Computed values

At the HSE06 level, the NaC(010) surface (space group Immm, no. 71) (16.2 Å thick layer) shows an electron affinity of 1.66 eV. According to LDA, ordered YTe₀.₁₂₅Se₀.₁₂₅S₀.₇₅ (space group Immm, no. 71) (remark: doubtful: it includes the strain energy of another functional's geometry) has a formation energy of -2.22 eV per atom. According to HSE06, Ta_Ti (15-fold site) in Ti₅Sn₃ (space group P6₃/mcm, no. 193) (substituted fraction x = 1/20) has a density of states within about 0.4 eV of the Fermi level of 0.541 states/eV per atom. According to LDA, the (100) surface of Al2S3 (space group C2/m) (7.4 Å film) has an ionization energy of 6.19 eV. According to r2SCAN, the BaVS₃(110) surface (space group C222₁, no. 20) (5.7 Å thick layer) has a surface energy of 0.29 J/m². According to r2SCAN0, neutral v_O (site 8 of 12) in V₅O₁₂ (space group P1, no. 1) (34 atoms/cell) has a computed widest gap near the Fermi level of 3.284 eV, a computed gap between filled and empty levels of 3.284 eV, a net spin moment of the cell of 4 μB and a largest spin moment on one atom of 0.821 μB. According to HSE06, Ag_Cd (site 4 of 4) in ordered Cd₀.₈Zn₀.₂S₀.₈Se₀.₂ (space group Imm2, no. 44) (substituted fraction x = 1/12) has a computed widest gap near the Fermi level of 1.825 eV and a computed gap between filled and empty levels of 0.000 eV. At the N12-SX level, a film, in (112̄0) orientation, of ScTlGeCl₆ (film thickness ~10 Å, plane indexed on the ordered lattice, I replacing the outermost Cl atoms) shows a computed smallest direct gap of 4.032 eV.